Simulation summary

BaMnFeF7 (C2/c) / r²SCAN+U / site-resolved magnetic moment (Fe) -4.05 μ_B
monoclinic strontium tin sulfide (Sr2SnS4) (P21/c) / r²SCAN+rVV10 / mean Bader atomic volume of strontium 19.5 Å3 / mean Bader atomic volume of tin 17.5 Å3 / mean Bader atomic volume of sulfur 31.4 Å3
brownmillerite Sr2ScGaO5 / r²SCAN / Pugh's ratio B/G 1.93 / longitudinal elastic wave velocity (vl) 6.56 km s⁻¹ / shear wave velocity 3.63 km s⁻¹ / average sound velocity 4.04 km s⁻¹ / Debye temperature TD 497 K / minimum lattice thermal conductivity 1.3 W/(m·K)
GdHoCu2O2Se2 (P4mm) / r²SCAN / ΔHf -2.18 eV atom⁻¹
hexagonal Ca2Au3Ga6 intermetallic (P-62m) / r²SCAN / average Ca Bader charge 1.46 e / average Au Bader charge -1.29 e / average Ga Bader charge 0.16 e
tetragonal Sr5Te4Se (I4/mmm) / r²SCAN shifted to the HSE06 gap + SOC / n(0) 2.30 / high-frequency dielectric constant 5.30 / refractive index n (λ = 589 nm) 2.47 / Δn (long-wavelength limit) 0.003 / birefringence at 589 nm 0.007 / direct optical absorption onset E_onset at 1 μm⁻¹ 2.92 eV
TiNbPd (P4/nmm) / r²SCAN / partial DOS of Ti 3d states at EF per eV and Ti atom 1.22 / partial DOS of Nb 4d states at EF per eV and Nb atom 0.83 / partial DOS of Pd 4d states at EF per eV and Pd atom 0.19
orthorhombic IrSbS (Pca21) / r²SCAN / 3p-projected electron count per S site in the occupied bands 4.5 / band center ε_3p − E_VBM of occupied S states -4.04 eV
C6H7NS (P-1) / r²SCAN + SOC / spin splitting of the valence band 0.00 meV / VB spin-splitting coefficient α 0.00 eV Å / spin splitting of the conduction band 0.00 meV / conduction band spin splitting parameter αc 0.00 eV Å
hexagonal In2Nb3Se4S2 (P-6m2) / r²SCAN+rVV10 / mean Bader atomic volume of indium 24.2 Å3 / mean Bader atomic volume of niobium 13.9 Å3 / mean Bader atomic volume of selenium 26.5 Å3 / mean Bader atomic volume of sulfur 21.6 Å3
cubic SrCaFeNbO6 (F-43m) / r²SCAN+U / electron band mass 1.90 m0
rhombohedral Sc4CoRu2Sn intermetallic (R-3m), Mössbauer signal from 99Ru nuclei / r²SCAN / Ru IS vs. Ru metal -0.02 mm/s / Mössbauer quadrupole coupling of ruthenium -0.07 mm/s / electric field gradient (EFG) Vzz at ruthenium nuclei -0.89 ×10²¹ V/m² / EFG asymmetry (Ru) 0.00
tetragonal Pd2Pt9Ag intermetallic (P4/mmm) / r²SCAN / site-resolved magnetic moment (Pd) 0.21 μ_B
tetragonal yttrium copper arsenide (YCu4As2) (P42/mnm) / r²SCAN / average interband ε₂ between 800 and 2500 nm 15
rhombohedral La2Fe5Co12 intermetallic (R-3m) / r²SCAN / maximum ρλ over the transport axes 20.5 ×10⁻¹⁶ Ω m² / current spin polarization 80 %
tetragonal Sc2PdGa intermetallic (P4/mmm) / r²SCAN / unscreened Drude plasma energy 4.27 eV / lowest bare plasma energy over all polarisations 3.89 eV / lowest plasmon energy 12.79 eV / LSPR quality factor −ε′/ε″ (λ = 633 nm) 0.24 / αs (opaque sample) 43 % / visible light transmission (VLT) through a 10 nm film 35 %
triclinic C16H6F10N2 (P-1) / r²SCAN+rVV10 shifted to the HSE06 gap / direct optical absorption onset E_onset at 1 μm⁻¹ 3.57 eV / computed offset of the absorption onset above the band gap 0.11 eV / direct optical absorption onset E_onset at 10 μm⁻¹ 3.60 eV / α_direct at λ = 589 nm 0.00 per μm / limiting efficiency of a 0.5-micrometre-thick solar cell based on the direct absorption spectrum 1.0 %
hexagonal ScPdSn intermetallic (P-62m) / r²SCAN / average Sc Bader charge 1.59 e / average Pd Bader charge -1.34 e / average Sn Bader charge -0.24 e
triclinic C5H10N7NaO2 (P-1) / r²SCAN+rVV10 / ΔHf -0.31 eV atom⁻¹
monoclinic RuSbP (P21/c) / r²SCAN / volume-normalized absorption cross section of a small nanosphere in water (400–700 nm) 9.1 μm²/μm³ / volume-normalized absorption cross section of a small nanosphere in water (700–1350 nm) 7.9 μm²/μm³
tetragonal KNa(OH)2 (I4/mcm) / r²SCAN / electric field gradient (EFG) Vzz at potassium nuclei 0.90 ×10²¹ V/m² / EFG asymmetry (K) 0.00 / magnitude of the K quadrupole coupling constant 1.32 MHz / highest ν_NQR(K) 0.658 MHz / electric field gradient (EFG) Vzz at sodium nuclei -1.29 ×10²¹ V/m² / EFG asymmetry (Na) 0.00
cubic Ra2FeSbO6 (Fm-3m) / r²SCAN+U / total magnetic moment per atom 0.00 Bohr magnetons per atom
monoclinic Li2ScAsSe4 (P2/m) / r²SCAN / average Li Bader charge 0.90 e / average Sc Bader charge 1.80 e / average As Bader charge 0.73 e / average Se Bader charge -1.08 e
tetragonal Ag2AlAsSe4 (I-4) / r²SCAN+rVV10 shifted to the HSE06 gap / computed offset of the absorption onset above the band gap 0.32 eV / direct optical absorption onset E_onset at 10 μm⁻¹ 1.97 eV / α_direct at λ = 589 nm 22 per μm / limiting efficiency of a 0.5-micrometre-thick solar cell based on the direct absorption spectrum 21.5 %